{"formula": "thermal ALD of MoSi2 on Si-terminated tetragonal MoSi2(112) from Mo((CH3)3CN)2(N(CH3)2)2, then Si2Cl6, then H2", "case": "doses: 10 Pa for 2 s then 100 Pa for 10 s then 100 Pa for 10 s, with 5 s purges", "xc": "a mean-field microkinetic model on rev-vdW-DF2 (worse than guessing on published processes)", "remark": "this model missed its lab check; growth from the precursor alone may be false; the model has no sink for the precursor's carbon, so any that stays limits growth; some by-products' volatility is assumed; saturation is unsure, as dense layers rebuild the surface; no growth of MoSi2, with solid Si3N4 favoured; that may be false, as this functional puts deposition too far uphill; not yet steady", "net number of Mo atoms deposited per unit area per cycle at 200 °C [atoms/nm²]": 0.0063, "net number of Si atoms deposited per unit area per cycle at 200 °C [atoms/nm²]": 0.00, "net number of Mo atoms deposited per unit area per cycle at 300 °C [atoms/nm²]": 0.00, "net number of Si atoms deposited per unit area per cycle at 300 °C [atoms/nm²]": 0.017}
{"formula": "thermal atomic layer deposition of Mo on Mo(110) using MoOCl4, HI and H2, pulsed in that order", "case": "doses: 10 Pa for 2 s then 100 Pa for 10 s then 100 Pa for 10 s, with 5 s purges", "xc": "a mean-field microkinetic model on optB88-vdW//rev-vdW-DF2 (worse than guessing on published processes)", "remark": "this model missed its lab check; saturation is unsure, as dense layers rebuild the surface; no growth of Mo, with solid MoI2 favoured; that may be false, as this functional puts deposition too far uphill; not yet steady", "net number of Mo atoms deposited per unit area per cycle at 100 °C [atoms/nm²]": 0.00}
{"formula": "three-step thermal ALD of Mo3Si with MoO2Br2, SiCl4 and H2 pulses, in that order, on Si-terminated Mo3Si(110)", "case": "doses: 10 Pa for 2 s then 100 Pa for 10 s then 100 Pa for 10 s, with 5 s purges", "xc": "a mean-field microkinetic model on RPBE//rev-vdW-DF2 (worse than guessing on published processes)", "remark": "this model missed its lab check; saturation is unsure, as dense layers rebuild the surface; no growth of Mo3Si, with solid SiO2 favoured; that may be false, as this functional puts deposition too far uphill", "net number of Mo atoms deposited per unit area per cycle at 100 °C [atoms/nm²]": 0.00, "net number of Si atoms deposited per unit area per cycle at 100 °C [atoms/nm²]": 0.00, "net number of Mo atoms deposited per unit area per cycle at 200 °C [atoms/nm²]": 0.00, "net number of Si atoms deposited per unit area per cycle at 200 °C [atoms/nm²]": 0.00}